Computed values

PbHgMnCl6 (space group P-31c) was studied in r²SCAN+U+rVV10, where its calculated smallest direct band-gap energy Eg,dir equals 2.86 eV and its calculated SOC-corrected band gap equals 2.60 eV.
Rb3Ba2PuO6 (space group C2/m) was studied in r²SCAN+U, where its barium electric field gradient (Vzz) equals 19.0 ×10²¹ V/m², its ηQ(Ba) equals 0.01, its magnitude of CQ(Ba) equals 108 MHz and its maximum barium nuclear quadrupole resonance (NQR) frequency equals 54.1 MHz.